{"compound": "Mg₃Zn₄", "space_group": "P6₃/m", "method": "r2SCAN", "bulk modulus B [GPa]": 58}